| Compound | Symmetry | Method | Calculated band gap [eV] | measured |
|---|---|---|---|---|
| Zn₃In₂O₆ | No. 160 | GGA-PBEsol | 0.6 | Zn3In2O6 (lamellar, wurtzite-type ZnO slabs interspersed with InO3 lamella, R-3m): band gap 2.6 eV |
| V6Sn2O | Fm-3m | HSE | 0.0 | - |